First-principles data

Compound, Symmetry, Case, Method, Remark, Theoretical electronic band gap [eV]
Al2SnGeSb2Te8, Pm, -, LDA, doubtful: the gap is so narrow that the bands may be crossed or inverted, 0.1
monoclinic HfBaSb2O8, C2/m, (001)-plane biaxial strain: -0.75%, LMBJ, -, 5.0
tetragonal Ga2NbV2, P4/mbm, -, HSEsol, -, 0.0
orthorhombic Co3MoW2, Pmm2, (010)-plane biaxial strain: +1.2%, HISS, -, 0.0
orthorhombic PtFe5Mn2, Imm2, -, PBEsol+DMFT, not the ground state, 0.0
cubic NiTi4InSe8, F-43m, in the InCr4NiSe8 lattice, optB88-vdW, -, 0.0
monoclinic Ge6Se5Te, C2/m, -, WC, -, 0.0
TiPt2S2Se4, P-3m1, +2% biaxial strain in the (0001) plane, HSE06+D3(BJ), -, 0.0
trigonal Ga2B2As3Sb, P3m1, -, PBEsol+D3(BJ), -, 0.0
monoclinic PtSn3SSe7, Cm, -, r²SCANh, -, 1.3
monoclinic AgCoLa2, P21/m, -, MVS, -, 0.0
hexagonal Ga2Pt4TaSc, P-6m2, in the ScTaNi4Ga2 lattice, HISS, -, 0.0
Y6AgIn5, Cmmm, "+1.6% uniaxial strain along [001], other dimensions held", r2SCAN, -, 0.0
trigonal PtVSSe3, P3m1, in the TaPtSSe3 lattice, HSE06+D3(BJ), -, 0.0
orthorhombic NiLa2As, Pnma, -, LDA, -, 0.0
triclinic C7H5Br2NO2, P-1, +1% strain applied along the [010] axis, HSE06+D3(BJ), -, 3.7
Cs2NaLi2Br5, P1, +3% uniaxial strain along [100], GW (G0W0@r²SCAN), -, 6.8
trigonal Mg2HgS2Te, P3m1, -0.5% strain applied along the [0001] axis, revTPSS, -, 0.0
monoclinic Sn2MgI6, C2/m, -, GLLB-SC, -, 3.3
tetragonal AgMn2Sc3, P4/mmm, -, HSE06, doubtful: it relaxed to a cell whose proportions differ from the given one's by over 8%, 0.0
orthorhombic Zn2MgCaSe4, Imm2, -, DD-r²SCANH, doubtful: a label or description may not fit the structure that was computed, 3.2
Ni7GeAs2, I4/mmm, -, LDA, -, 0.0
orthorhombic NbAg3Se2Te2, Fmm2, in the K3NbSe2Te2 lattice, PBEsol, -, 1.1
rhombohedral Pb2ScLiO6, R3, in the LiTiPb2O6 lattice, AM05, -, 1.1